crystal & space group & case & method & remark & result \\
\hline
α-cristobalite SiO2(101) surface with 4.9 single silanol groups per nm² & - & C atom (in C3H7ClSi; bonded to 3 H and C) of the adsorbed product of the step O-Si(nPr)Cl2* + H → O-Si(nPr)Cl* + HCl (earlier: Si(nPr)Cl3 binds at O-H and loses Cl as HCl), surface coverage 0.61 nm⁻² & r2SCAN on r2SCAN+rVV10 geometries & the product may have lower forms & ground-state partial charge on C from Bader analysis 0.04 e; Bader charge on C in the core-hole state, including the charge of the hole -1.09 e; number of electrons gained by the adsorbate on core-hole formation from Bader analysis, which overestimates the charge transfer 0.06 \\
bare NiAl(110) & - & C atom (bonded to 2 H, N and C; one of 2 alike) of intact adsorbed SiH3(NEt2), coverage 1.08 per nm² & r2SCAN on r2SCAN+rVV10 geometries & the hole is probably overscreened in this small cell & Bader charge on C in the core-hole state, including the charge of the hole -0.76 e; number of electrons gained by the adsorbate on core-hole formation from Bader analysis, which overestimates the charge transfer 0.48 \\
β-Si3N4 (0001) facet functionalized with NH2 at 6.0/nm² and NH at 6.0/nm² & - & C atom (in CH3O3S, which has no bond to the surface; bonded to 3 H and S) of reacted MeSO3H (split into CH3O3S (with no bond to the surface) and H (on N)), surface coverage 0.67 nm⁻² & r2SCAN on r2SCAN+rVV10 geometries & other products may be lower & ground-state partial charge on C from Bader analysis -0.18 e; Bader charge on C in the core-hole state, including the charge of the hole -1.17 e; number of electrons gained by the adsorbate on core-hole formation from Bader analysis, which overestimates the charge transfer 0.07 \\
gaseous carbon tetrafluoride (CF4) & - & C atom (bonded to 4 F), isolated gas-phase molecule & r2SCAN on r2SCAN+rVV10 geometries & - & ground-state partial charge on C from Bader analysis 2.62 e; Bader charge on C in the core-hole state, including the charge of the hole 1.56 e \\
bare cubic TaN(100), distorted & - & C atom (bonded to 3 H and Si; one of 3 alike) of intact adsorbed SiMe3Cl, coverage 0.65 per nm² & r2SCAN on r2SCAN+rVV10 geometries & the thin slab distorts; the surface is metastable, as it has a lower form; at best metastable, as a reacted form is lower; a charge-transfer final state, so the main line may lie higher & Bader charge on C in the core-hole state, including the charge of the hole -1.55 e; number of electrons gained by the adsorbate on core-hole formation from Bader analysis, which overestimates the charge transfer 0.72 \\
amorphous Al2O3 surface at a coverage of 7.2 OH per nm² & - & C atom (bonded to 3 H and C) of intact adsorbed HNEtMe, surface coverage 0.90 nm⁻² & r2SCAN on r2SCAN+rVV10 geometries & one small patch, and a learned potential made the glass; the surface is metastable, as it has a lower form & ground-state partial charge on C from Bader analysis 0.00 e; Bader charge on C in the core-hole state, including the charge of the hole -1.10 e; number of electrons gained by the adsorbate on core-hole formation from Bader analysis, which overestimates the charge transfer 0.07 \\
bare Si0.5Ge0.5(100), with buckled dimers (p(2×2)) & - & C atom (in C4H10Al; bonded to 3 H and C; one of 2 alike) of reacted AlEt3 (split into C4H10Al (on Ge) and C2H5 (on Si)), coverage 0.82 per nm² & r2SCAN on r2SCAN+rVV10 geometries & one random arrangement of the alloy; other products may be lower & ground-state partial charge on C from Bader analysis 0.01 e; Bader charge on C in the core-hole state, including the charge of the hole -1.10 e; number of electrons gained by the adsorbate on core-hole formation from Bader analysis, which overestimates the charge transfer 0.13; max–min spread in initial-state C 1s chemical shifts among like atoms 0.08 eV \\
pristine ruthenium (0001) substrate & - & C atom (bonded to 2 H, N and C; C-N 1.45 Å, C-C 1.53 Å) of intact adsorbed Hf(NEtMe)4, surface coverage 0.63 nm⁻² & r2SCAN on r2SCAN+rVV10 geometries & the hole is probably overscreened in this small cell; a charge-transfer final state, so the main line may lie higher & Bader charge on C in the core-hole state, including the charge of the hole -0.70 e; number of electrons gained by the adsorbate on core-hole formation from Bader analysis, which overestimates the charge transfer 0.63 \\
pristine (010) facet of Pnma NiSi (smallest lattice constant b) & - & C atom (bonded to 2 C and O, and to Ni of the surface) of intact adsorbed hexafluoroacetylacetone (enol), surface coverage 0.89 nm⁻² & r2SCAN on r2SCAN+rVV10 geometries & the thin slab distorts; the surface is metastable, as it has a lower form & ground-state partial charge on C from Bader analysis 0.35 e; Bader charge on C in the core-hole state, including the charge of the hole -0.61 e; number of electrons gained by the adsorbate on core-hole formation from Bader analysis, which overestimates the charge transfer 0.80 \\
Ir(111) with a quarter monolayer of O adsorbed at fcc hollows in a (2×2) pattern & - & C atom (in C2F3O2; bonded to 2 O and C) of reacted CF3COOH (split into C2F3O2 (on Ir) and H (on O)), surface coverage 0.98 nm⁻² & r2SCAN on r2SCAN+rVV10 geometries & other products may be lower & ground-state partial charge on C from Bader analysis 1.71 e; Bader charge on C in the core-hole state, including the charge of the hole 0.49 e; number of electrons gained by the adsorbate on core-hole formation from Bader analysis, which overestimates the charge transfer 0.83 \\
clean (10-10)-oriented AlN surface & - & C atom (bonded to 3 H and Al; one of 2 alike) of intact adsorbed AlMe3, surface coverage 1.08 nm⁻² & r2SCAN on r2SCAN+rVV10 geometries & at best metastable, as a reacted form is lower & ground-state partial charge on C from Bader analysis -0.72 e; Bader charge on C in the core-hole state, including the charge of the hole -1.38 e; number of electrons gained by the adsorbate on core-hole formation from Bader analysis, which overestimates the charge transfer 0.11; max–min spread in initial-state C 1s chemical shifts among like atoms 0.11 eV \\
hydroxylated monoclinic HfO2(-111), with 2.3 terminal OH and 2.3 bridging OH per nm² & - & C atom (in C5H13O2Si; bonded to 2 H and 2 C) of the adsorbed product of the step O-H* + Si(nPr)(OMe)3 → O-Si(nPr)(OMe)2* + MeOH, coverage 0.76 per nm² & r2SCAN on r2SCAN+rVV10 geometries & the product may have lower forms & ground-state partial charge on C from Bader analysis 0.04 e; Bader charge on C in the core-hole state, including the charge of the hole -1.06 e; number of electrons gained by the adsorbate on core-hole formation from Bader analysis, which overestimates the charge transfer 0.11 \\
bare Rh(111) & - & C atom (bonded to 3 H and N; one of 8 alike) of intact adsorbed Hf(NMe2)4, coverage 1.01 per nm² & r2SCAN on r2SCAN+rVV10 geometries & - & ground-state partial charge on C from Bader analysis 0.30 e; Bader charge on C in the core-hole state, including the charge of the hole -0.81 e; number of electrons gained by the adsorbate on core-hole formation from Bader analysis, which overestimates the charge transfer 0.58; max–min spread in initial-state C 1s chemical shifts among like atoms 0.38 eV \\
4H-SiC & P63mc & Cl on C's site next to N on C's site, 4H polytype, charge +2, on the C site with 4 Si at 1.88 to 1.90 Å & DFT (r2SCAN) & - & average net Bader charge of 2 carbon atoms at a distance of 3.4 Å from the defect centre -2.74 e; Bader charge on a single Si atom at 3.5 Å from the defect centre 2.73 e; Bader charge on a single C atom at 3.5 Å from the defect centre -2.72 e; Bader charge on a single Si atom at 3.7 Å from the defect centre 2.24 e; Bader charge on a single C atom at 3.9 Å from the defect centre -2.73 e; Bader charge on a single C atom at 4.0 Å from the defect centre -2.72 e \\
bare Mo(110) & - & C atom (bonded to 3 H and C) of intact adsorbed BuNH2, coverage 0.89 per nm² & r2SCAN on r2SCAN+rVV10 geometries & - & ground-state partial charge on C from Bader analysis 0.06 e \\
ZnO(0001) (wurtzite, hydroxylated, 5.6 bridging OH/nm²) & - & C atom (in C2H6Al; bonded to 3 H and Al; C-Al 2.00 Å) of reacted AlMe2Cl (split into C2H6Al (on O) and Cl (on Zn)), surface coverage 0.92 nm⁻² & r2SCAN on r2SCAN+rVV10 geometries & the slab has an unscreened polarization field; other products may be lower & ground-state partial charge on C from Bader analysis -0.70 e; Bader charge on C in the core-hole state, including the charge of the hole -1.32 e; number of electrons gained by the adsorbate on core-hole formation from Bader analysis, which overestimates the charge transfer 0.17 \\